Calculated properties

optB86b-vdW gives LiLuNiGe in F-43m an elastic stiffness c44 of 66.06 GPa, an isotropic Poisson ratio (VRH) of 0.259, an isotropic aggregate VP of 4.455 km s⁻¹, a speed of sound (shear waves, polycrystal) of 2.541 km s⁻¹ and a Debye temperature from elastic wave velocities of 342.4 K.